a Si dangling-bond defect (one Ge, one O and one Si neighbor) after S addition near the boundary between HfO2/SiO2 and Si0.75Ge0.25(001) strained to the Si lattice parameter (depth 0.6 Å in Si0.75Ge0.25 from interface 1, upper Si0.75Ge0.25(001)/SiO2 interface) was studied in TASK (remark: one site in one model; shallow levels aren't counted; a lower structure may be missing; the passivant also bonds to other atoms; the defect moves or rebonds away from this site), where its preferred charge state in the p-type limit (Fermi level at the Si0.75Ge0.25 VBM) equals 1 e and its stable charge state at the CBM of Si0.75Ge0.25 equals -1 e. interstitial hydrogen near the interface of a pseudomorphic Si0.75Ge0.25 layer on Si(001) (Si0.75Ge0.25, 8.3 Å from interface 1, bonding to Si: 2 at charge +1, 1 at charge -1) was studied in HISS (remark: one site in one model; shallow levels aren't counted), where its preferred charge state in the p-type limit (Fermi level at the Si0.75Ge0.25 VBM) equals 1 e and its stable charge state at the CBM of Si0.75Ge0.25 equals -1 e.